Q: What does LDA give for the neutral hydrogen interstitial in ZnSe [P6<sub>4</sub>22] (24-atom supercell, Zn-rich conditions) (remark: doubtful)?
A: The formation energy is 1.6 eV.